First-principles data

compound; space group; method; result
Mn2FeGe; F-43m; r2SCAN; "largest atomic moment 3.26 μB; magnetisation 0.00 T; size of the spin polarisation at Fermi level 0.0 %; lead of parallel spins over the best other order -149 meV per magnetic atom"
Eu2MgPd2; Immm; PBE; "largest atomic moment 6.78 μB; magnetisation 1.36 T; size of the spin polarisation at Fermi level 43 %; lead of parallel spins over the best other order 10 meV per magnetic atom"
AgCrZrSe4; Imma; r2SCAN; "largest atomic moment 2.96 μB; magnetisation 0.00 T; lead of parallel spins over the best other order -8 meV per magnetic atom"
AgMnTeO6; C2; PBE; "largest atomic moment 2.19 μB; magnetisation 0.22 T; size of the spin polarisation at Fermi level 14 %; lead of parallel spins over the best other order 11 meV per magnetic atom"
Gd2Si2O7; C2/m; PBE; "largest atomic moment 6.80 μB; magnetisation 0.00 T; lead of parallel spins over the best other order -4 meV per magnetic atom"
V2As; Pmmn; PBEsol; "largest atomic moment 0.46 μB; magnetisation 0.00 T; size of the spin polarisation at Fermi level 0.0 %; lead of parallel spins over the best other order -5 meV per magnetic atom"
RbCrO2; R-3m; PBE; "largest atomic moment 2.41 μB; magnetisation 0.00 T; lead of parallel spins over the best other order -7 meV per magnetic atom"
Co3Al3Cr2O12; R3; r²SCAN+U; "largest atomic moment 2.36 μB; magnetisation 0.40 T; lead of parallel spins over the best other order 1 meV per magnetic atom"
Mn(OH)3; P1; r²SCAN+U+rVV10; "largest atomic moment 4.07 μB; magnetisation 0.90 T"
Sr2VWO6; I4/m; HSE06; "largest atomic moment 1.98 μB; magnetisation 0.00 T; lead of parallel spins over the best other order -90 meV per magnetic atom"
RuReO4; C2/m; r2SCAN; "largest atomic moment 0.54 μB; magnetisation 0.14 T; size of the spin polarisation at Fermi level 56 %; lead of parallel spins over the best other order 4.5 meV per magnetic atom"
PaUTi; P63/mmc; r2SCAN; "largest atomic moment 1.30 μB; magnetisation 0.00 T; size of the spin polarisation at Fermi level 0.0 %; lead of parallel spins over the best other order -73 meV per magnetic atom"